Calculated properties

Compound  Symmetry  Case  Functional  Remark  Result
cubic perovskite BaNbO3  Pm-3m  Rb substituting for Ba, 1 in 8  r²SCAN  doubtful  energy of substitution 1.28 eV
HfZr<sub>3</sub>NbN<sub>5</sub>  I4mm  F<sub>N</sub> center (next to 4 Hf, 1 Nb and 1 Zr), on 1 of 25 sublattice sites  PBEsol  doubtful  energy of substitution 0.39 eV
Pt<sub>2</sub>NiAg  R-3m  -  PBEsol  -  minimum optical phonon frequency ω<sub>min</sub> at the Γ point (imaginary modes negative) 55.20 cm-1
CoPtNi<sub>2</sub> (100)  I4/mmm  9.0 Å thick film  optB86b-vdW  -  average DOS within approximately ±0.2 eV of the Fermi level 1.395 states/eV per atom; spin polarization near E<sub>F</sub> -72.98 %; largest local spin magnetic moment μ<sub>spin</sub> 1.923 μB
LaMn<sub>12</sub>  I4/mmm  neutral V<sub>Mn</sub> center (10-fold site), calculated in a cell of 26 atoms  PBEsol  doubtful  mean outward NN displacement Δr around the defect -0.046 Å; maximum host-atom displacement 0.158 Å
GaB<sub>2</sub>P<sub>2</sub>Sb  P3m1  -  PET-MAD-S 1.6 (machine-learned potential)  -  mean atomic volume 16.5 Å3/atom
Ca3Pd2Au  Cmmm  (010) surface, 22.2 Å film  r2SCAN+SOC  -  surface energy per unit area 0.79 J/m2
MnNi2S6  C2/m  sheet, 2 layers  HISS  -  magnetization M 0.33 μB/atom
V<sub>6</sub>Mo (11-20)  R-3  5.6 Å thick film  SCAN+rVV10  doubtful: it includes the strain energy of another functional's geometry  surface energy per unit area 3.38 J/m2
MgTi<sub>5</sub>N<sub>6</sub>  C2/m  Sn<sub>Ti</sub> center (site 1 of 3), on 1 of 15 sublattice sites  BEEF-vdW  -  average DOS within approximately ±0.4 eV of the Fermi level 0.316 states/eV per atom
alpha-sodium dichromate  -  -  PBE0  -  theoretical widest band gap in the vicinity of the Fermi level 4.993 eV; theoretical energy separation between the highest filled and lowest empty states 4.993 eV
Ta<sub>6</sub>MoC<sub>7</sub>  C2/m  neutral V<sub>Ta</sub> center (site 1 of 3), 42-atom supercell, elemental reference states  PBEsol  -  defect formation enthalpy ΔH<sub>f</sub> 4.07 eV